Calculated properties

Compound & Symmetry & System & Method & Remark & Result \\
\hline
GaN & - & Mg-P pair (MgGa–PN), in its lowest form at each charge & DD-r2SCAN & the pair may not be bound; not checked against measurements & lowest principal value of the elastic dipole (positive if it expands the crystal) (charge -1, Fermi level at the valence band top) 20.9 eV; middle principal value of the elastic dipole (positive if it expands the crystal) (charge -1, Fermi level at the valence band top) 22.1 eV; highest principal value of the elastic dipole (positive if it expands the crystal) (charge -1, Fermi level at the valence band top) 22.1 eV \\
breakdown of Al(C2H5)Cl already adsorbed on Al/Ru-terminated RuAl(110) into AlCl* and C2H5* & - & - & harmonic transition-state theory on rev-vdW-DF2 & this method missed its lab check on barriers; an earlier saddle may be higher & log10 of the forward rate constant in s⁻¹ (200 °C) 10.0; log10 of the forward rate constant in s⁻¹ (300 °C) 10.4; log10 of the forward rate constant in s⁻¹ (400 °C) 10.7; log10 of the backward rate constant in s⁻¹ (300 °C, per site at unit coverages) 8.5 \\
β-Ga2O3 & C2/m, no. 12 & C-Fe pair (CO–FeGa), in its lowest form at each charge & DFT-HSE06 & the pair may not be bound; the supercell may bias an open shell's anisotropy; not checked against measurements & transition level above the valence band top at a hydrostatic volume change of -1.5% (+1/0) 2.704 eV; transition level above the valence band top at a hydrostatic volume change of +1.5% (+1/0) 2.670 eV; transition level above the valence band top at -2% biaxial strain in the (001) plane (+1/0) 2.742 eV; transition level above the valence band top at +2% biaxial strain in the (001) plane (+1/0) 2.568 eV; transition level above the valence band top at -1% strain under uniaxial stress along [100] (+1/0) 2.701 eV; transition level above the valence band top at +1% strain under uniaxial stress along [100] (+1/0) 2.671 eV \\
HfZrO4 & Pc & W on Hf's site next to interstitial O, polar orthorhombic phase, Hf and Zr in alternate (001) planes, charge -2, spin 1, about C1 symmetry, nucleus: Hf with 7 O at 2.05 to 2.24 Å, 3.5 Å from the atom with the most spin & DFT-HSE06 & hardly checked against measurements for such a metal; the isotropic part lacks core polarization & isotropic ¹⁷⁷Hf hyperfine coupling a 10.6 MHz; axial ¹⁷⁷Hf hyperfine coupling b (A∥ = a + 2b) 0.41 MHz \\
OH adsorbed on AlN(10-10), with one OH on each top Al and one H on each top N & - & coverage 1.08 per nm², intact & r2SCAN+rVV10 & the surface is metastable, as it has a lower form; at best metastable, as a reacted form is lower in r2SCAN+rVV10; a bond of the surface opens & net Bader charge on the adsorbate -0.85 e; vacuum level shift on adsorption -0.43 eV; magnitude of the adsorbate's Hirshfeld spin moment 0.00 μB \\
(110) surface of GaP, otherwise clean & - & reaction C2H5* + H* → C2H6(g) (recombinative desorption) at two top atoms that face each other across a trough (Ga-C2H5 and P-H), 1.25 nm² cell & transition-state theory on rev-vdW-DF2//r2SCAN+rVV10 & r2SCAN+rVV10 missed its lab check on barriers & log10 of the rate constant of crossing the barrier in s⁻¹ (400 °C) 4.7; log10 of the rate constant of crossing the barrier in s⁻¹ (550 °C) 6.2; log10 of the rate constant of crossing the barrier in s⁻¹ (700 °C) 7.2 \\
hexagonal Ti2AlC & P6_3/mmc, no. 194 & vacancy-mediated vanadium diffusion, starting from V on Al's site and a vacancy of Al, whose lowest pair has V moved to Ti's site & PBEsol on r2SCAN geometries & not checked against measurements; the host rearranges differently round the pair and the lone vacancy & solute-vacancy binding energy (positive if they attract) 0.49 eV \\
amorphous In-Ga-Zn oxide (In:Ga:Zn = 1:3:6) & - & Ga atom (bonded to 4 O; 3.26 Å from the defect) at an O vacancy (charge +2; the missing O was bonded to 2 Ga and 2 Zn; nearest metals Zn at 2.1 Å, Ga at 2.5 Å, Zn at 2.5 Å, Ga at 3.3 Å and Ga at 3.3 Å) & DFT-r2SCAN & such values missed their lab check; a learned potential made the glass; includes a lasting rearrangement of the glass & quadrupole coupling C_Q of ⁷¹Ga 9.3 MHz; field-gradient asymmetry η 0.70 \\